Within DFT (r2SCAN), TlCuNpS3 (Cmcm, No. 63) is found to have an average Bader charge of Tl of 0.68 e, an average Bader charge of Cu of 0.46 e, an average Bader charge of Np of 1.99 e and an average Bader charge of S of -1.04 e. Within DFT (r2SCAN), Ca3Al2Ge4 (C2/m, No. 12) is found to have an average Bader charge of Ca of 1.39 e, an average Bader charge of Al of 1.50 e and an average Bader charge of Ge of -1.80 e. Th6PSe3S2 (C2/m, No. 12) was studied in r2SCAN+rVV10, where its average Bader charge of Th equals 1.72 e, its average Bader charge of P equals -2.10 e, its average Bader charge of Se equals -1.55 e and its average Bader charge of S equals -1.78 e. Within r2SCAN+rVV10, C6H19N7O4 (P-1, No. 2) is found to have an average Bader charge of C of 1.37 e, an average Bader charge of H of 0.33 e, an average Bader charge of O of -1.29 e and an average Bader charge of N of -1.34 e.